{"formula": "copper iridium sulfide CuIrS2", "sg": "P2_1/m", "case": "neutral Ir-on-S antisite (IrS) (site 2 of 2), 32-atom simulation cell", "xc": "DD-r²SCANH", "calculated gap between filled and empty levels [eV]": 0.824, "net spin moment of the cell [μB]": 1, "largest spin moment on one atom [μB]": 0.690}
{"formula": "NiAs-type cobalt monoantimonide(11-20) slab", "case": "film thickness 3.8 Å", "xc": "r²SCAN+rVV10", "magnetic moment [μB/atom]": 0.38}
{"formula": "SrAu6Ge", "sg": "R-3m", "case": "(10-10) surface, 9.9 Å film", "xc": "PET-MAD-S 1.6 (machine-learned potential)", "surface energy [J/m2]": 0.54}
{"formula": "yttrium copper oxide Y2Cu2O5", "sg": "C2/m", "xc": "r²SCAN+rVV10+SOC", "density of states within about 0.2 eV of the Fermi level [states/eV per atom]": 0.281}
{"formula": "CaYO2Cl", "sg": "C2/m", "xc": "GGA-PBEsol", "volume [Å³/atom]": 18.5}
{"formula": "niobium germanide Nb5Ge", "sg": "Cmmm", "case": "(0 1 0) surface plane, film thickness 13.5 Å", "xc": "HSE", "calculated band gap [eV]": 0.00}
{"formula": "Sr-Ca-Cu compound Sr2CaCu2", "sg": "P4/mbm", "case": "Cd dopant on a Ca site (CdCa), on 1 of 6 sublattice sites", "xc": "r²SCAN+SOC", "remark": "doubtful: it includes the strain energy of another functional's geometry", "substitution energy [eV]": -0.35}
{"formula": "Ga3In3S2Te4", "sg": "Cm", "xc": "r²SCAN+D3(BJ)", "hole mass (harmonic mean over directions) [m_e]": 0.664}
{"formula": "ordered In0.75Al0.25As", "sg": "P-4m2", "case": "Ga dopant on an In site (GaIn) (site 1 of 2), on 1 of 12 sublattice sites", "xc": "r²SCAN+rVV10", "calculated widest gap near the Fermi level [eV]": 0.678, "calculated gap between filled and empty levels [eV]": 0.678}
{"formula": "La-Fe-Ag compound La5FeAg2", "sg": "Pbam", "case": "(0 1 0) surface plane, film thickness 18.3 Å", "xc": "MS-PBEl", "work function [eV]": 2.84}
{"formula": "zirconium palladium silicide ZrPd2Si2", "sg": "Cmc2_1", "case": "(0 1 0) surface plane, film thickness 22.4 Å", "xc": "rev-vdW-DF2", "work function [eV]": 4.52}
{"formula": "Pb3SnSSe3", "sg": "Amm2", "case": "neutral Se vacancy (next to 4 Pb and 2 Sn), 32-atom cell", "xc": "r²SCAN", "mean outward shift of the defect site's first shell of neighbours [Å]": -0.102, "largest shift of a host atom [Å]": 0.542}